Computed values

1. Bi3CsRb2SSe3Te2 (Cm, #8): r2SCAN+D3(BJ)-ATM (remark: doubtful: it includes the strain energy of another functional's geometry) E_mix (ref. Cs3Bi3Te2SSe3 and Rb3Bi3Te2SSe3, both Cm) 2.520 meV atom⁻¹